* β-gallium oxide, Rh at the Ga position (RhGa), charge +1, spin 1/2, on the Ga site with 6 O at a mean 2.00 Å, about Cs symmetry, nucleus: Ga with 4 O at 1.82 to 1.90 Å, 3.34 Å from the atom with the most spin: PBEsol on HSE06 geometries (remark: the isotropic part lacks core polarization) Fermi contact term for ⁶⁹Ga 22.1 MHz, Ga-69 dipolar hyperfine constant A_dip (A∥ = A_iso + 2A_dip) 2.84 MHz
* pristine Si0.5Ge0.5(100) in the p(2×2) asymmetric-dimer configuration, one impact of a neutral 50 eV Ar atom, normal incidence, aim offset 0.1 Å from the highest Si atom, miss distances 0.10 Å from Si at 0.9 Å depth and 1.97 Å from Ge at 3.1 Å depth, slab 0 K, depth below the host's highest atom, negative above: r2SCAN molecular dynamics (remark: one trajectory, not a mean) kinetic energy of the substrate at t = 0.8 fs 0.00 eV, kinetic energy of the substrate at t = 5 fs 0.00 eV, kinetic energy of the substrate at t = 9.2 fs 0.00 eV, kinetic energy of the substrate at t = 13.4 fs 0.02 eV, kinetic energy of the substrate at t = 17.9 fs 2.02 eV, kinetic energy of the substrate at t = 20.1 fs 11.76 eV
* gas-phase ligand exchange Ta(N(CH3)2)5 + SiH2Cl2 → TaH(N(CH3)2)4 + SiHCl2N(CH3)2: PW6B95-D3(BJ)//ωB97X-D3(BJ) (remark: not checked against measurements) ΔH_TS (298 K, singlet, step 2 of 2, vs. separated reactants) -6.9 kJ mol⁻¹
* a Ga vacancy near the interface of SiO2 on the polar faces of Al0.25Ga0.75N, 0.8 Å into the Al0.25Ga0.75N from interface 1, the metal face, (0001), of Al0.25Ga0.75N against SiO2, at a site bonded to 3 N + 1 O: HSE06 (remark: one site in one model; the defect moves or rebonds away from this site; includes a wider rearrangement of the stack; not converged with the cell's size; this method missed its lab check) disproportionation energy U_eff for 2 D^q → D^(q+1) + D^(q−1), q = +3 1.94 eV, disproportionation energy U_eff for 2 D^q → D^(q+1) + D^(q−1), q = +2 0.31 eV
* Si(100)-(2×1), with one Cl on each dimer atom, etch step (*Si)2(*SiCl)CCl + Cl(g) → (*Si)(*SiCl)CCl2 + *Si• (Cl• breaking the C-Si back bond, from the C side; C in place of the reacting Si atom), 1.18 nm² cell: RPBE//r2SCAN+rVV10 (remark: not checked against measurements; other bonds change too; without the halogen atom's spin-orbit coupling) reaction energy ΔE_r from the isolated reactants to the product -0.58 eV
* amorphous In-Zn oxide (In:Zn = 5:1), O atom (bonded to 3 In and 1 Zn; 2.74 Å from the defect) at an O vacancy holding one H (charge +1; as H on metal; the missing O was bonded to 2 In and 1 Zn; nearest metals Zn at 1.9 Å, In at 2.2 Å, In at 2.6 Å, Zn at 2.7 Å and In at 3.3 Å): HSE06 on r2SCAN geometries (remark: such values missed their lab check; a learned potential made the glass; includes a lasting rearrangement of the glass) nuclear quadrupole coupling constant C_Q of ¹⁷O 2.28 MHz
* GaN(10-10) fully covered with Ga–NH2 and N–H groups (one adsorbate per top-layer Ga or N), band of the rock of CH3 bonded to Si (mixed with the antisymmetric Si-C stretch of CH3 bonded to Si; the 2nd highest in wavenumber of 3 such; 2 modes per cell) at the reacting site after the step N-H* + SiMe3(NMe2) → N-SiMe3* + HNMe2, 1.0 nm² surface cell: r2SCAN+rVV10 (remark: the product may have lower forms) lower end of the band's harmonic frequency range 747 cm-1, maximum harmonic wavenumber among the band's modes 758 cm-1
* wurtzite aluminum nitride, B–Ca complex (BAl–CaAl), charge -1, atom: Ca with 5 N at 2.20 to 2.77 Å, part of the defect: PBEsol ΔSCF on r2SCAN geometries (remark: such values missed their lab check, which had only other elements) Ca 2p core-level shift with respect to Ca_Al in the -1 charge state 0.24 eV